Computed values

An O atom (bonded to 3 In and 1 Zn; to 2 In and 2 Zn without the defect; 2.92 Å from the defect) at an O vacancy holding one H (charge -1; as H on metal; the missing O was bonded to 2 In, 1 Ga and 1 Zn; nearest metals In at 1.6 Å, In at 2.0 Å, Zn at 2.2 Å, Ga at 3.3 Å and Ga at 3.4 Å) in amorphous-phase InGaZnO4 was studied in HSE06 on r2SCAN geometries (remark: such values missed their lab check; a learned potential made the glass; metals trap two of the electrons, and in HSE06 such forms are almost never as stable as charge +1), where its NQCC C_Q for ¹⁷O equals -2.47 MHz.